Computed values

Within DFT (PBE), a sheet of HfZrP<sub>2</sub>Br<sub>2</sub> is found to have a mean distance to the nearest neighbour of 2.619 Å, a height between the outermost atoms of 3.611 Å, a lattice constant a of 3.575 Å, a lattice constant b of 6.514 Å and a mean distance from the P site to its 3 nearest neighbours of 2.562 Å.
AlPt (space group P2<sub>1</sub>3, cubic) (at the lattice parameters of MgPt) was studied in DFT (r2SCAN), where its mean distance to the nearest neighbour equals 2.683 Å and its mean distance from the Al site to its 7 nearest neighbours equals 2.696 Å.
Within DFT (PBEsol), GaInPSb (space group C2/m) (on the lattice of GaInAsSb) is found to have a mean distance to the nearest neighbour of 2.818 Å and a mean distance from the P site to its 8 nearest neighbours of 2.980 Å.
Within rVV10, TiCrO<sub>2</sub>Br<sub>2</sub> (space group Pmm2, orthorhombic) (at the lattice parameters of TiCrO<sub>2</sub>Cl<sub>2</sub>) is found to have a mean distance to the nearest neighbour of 2.157 Å and a mean distance from the Br site to its 2 nearest neighbours of 2.495 Å.
Within PBE+D3(BJ), ZnSe (space group P4/nmm, tetragonal) (under biaxial strain of +3% in the (001) plane, other dimensions fixed) is found to have a mean distance to the nearest neighbour of 2.541 Å, a shortest distance from Zn to its first shell of neighbours of 2.541 Å and a longest distance from Zn to its first shell of neighbours of 2.541 Å.
A sheet of Sn2Ge2SeTe3 (+0.8% biaxial strain in its plane) was studied in rev-vdW-DF2, where its mean distance to the nearest neighbour equals 2.790 Å, its height between the outermost atoms equals 8.771 Å, its shortest distance from Se to its first shell of neighbours equals 2.733 Å and its longest distance from Se to its first shell of neighbours equals 2.886 Å.
Within DFT (r2SCAN), rutile-type IrO<sub>2</sub> (under biaxial strain of +2% in the (110) plane, other dimensions fixed) is found to have a mean distance to the nearest neighbour of 1.994 Å, a shortest distance from Ir to its first shell of neighbours of 1.975 Å and a longest distance from Ir to its first shell of neighbours of 2.040 Å.
Within DFT (PBEsol), PbCdGeS4 (space group I-4) (+2.4% biaxial strain in the (001) plane, other dimensions held) is found to have a mean distance to the nearest neighbour of 2.369 Å, a shortest distance from Cd to its first shell of neighbours of 2.542 Å and a longest distance from Cd to its first shell of neighbours of 2.542 Å.
β-Si3N4 (space group P63/m) (+1.5% biaxial strain in the (0001) plane, other dimensions held) was studied in DFT (PBE), where its mean distance to the nearest neighbour equals 1.761 Å, its shortest distance from Si to its first shell of neighbours equals 1.761 Å and its longest distance from Si to its first shell of neighbours equals 1.769 Å.
Within rev-vdW-DF2, hexagonal WVS4 (tungsten vanadium sulfide) (space group P-6m2) (in the WMoS4 lattice) is found to have a mean distance to the nearest neighbour of 2.386 Å and a mean distance from the V site to its 6 nearest neighbours of 2.356 Å.
PbGeTi<sub>2</sub>O<sub>6</sub> (space group P4/mmm, tetragonal) (at the lattice parameters of PbSnTi<sub>2</sub>O<sub>6</sub>) was studied in DFT (PBEsol), where its mean distance to the nearest neighbour equals 2.102 Å and its mean distance from the Ge site to its 12 nearest neighbours equals 2.732 Å.
Ga<sub>7</sub>P<sub>4</sub>As<sub>2</sub>Sb (space group R3m, rhombohedral) (+1.5% strain along [0001], no Poisson relaxation) was studied in DFT (PBE), where its mean distance to the nearest neighbour equals 2.438 Å, its shortest distance from Sb to its first shell of neighbours equals 2.581 Å and its longest distance from Sb to its first shell of neighbours equals 2.710 Å.
VTaSi<sub>4</sub> (space group Amm2, orthorhombic) (at the lattice parameters of TiTaSi<sub>4</sub>) was studied in DFT (PBEsol), where its mean distance to the nearest neighbour equals 2.509 Å and its mean distance from the V site to its 10 nearest neighbours equals 2.608 Å.
PbMg<sub>2</sub>SSe<sub>2</sub> (space group P-3m1, trigonal) (at the lattice parameters of PbCd<sub>2</sub>SSe<sub>2</sub>) was studied in DFT (PBE), where its mean distance to the nearest neighbour equals 2.860 Å and its mean distance from the Mg site to its 6 nearest neighbours equals 2.811 Å.
Ni<sub>3</sub>Fe (space group R-3m, rhombohedral) (+2% strain along [11-20], no Poisson relaxation) was studied in DFT (PBEsol), where its mean distance to the nearest neighbour equals 2.464 Å, its shortest distance from Fe to its first shell of neighbours equals 2.463 Å and its longest distance from Fe to its first shell of neighbours equals 2.507 Å.
LiLaBi<sub>2</sub> (space group P4/nmm, tetragonal) (+1.5% strain along [110], no Poisson relaxation) was studied in DFT (r2SCAN), where its mean distance to the nearest neighbour equals 3.090 Å, its shortest distance from Li to its first shell of neighbours equals 2.895 Å and its longest distance from Li to its first shell of neighbours equals 3.708 Å.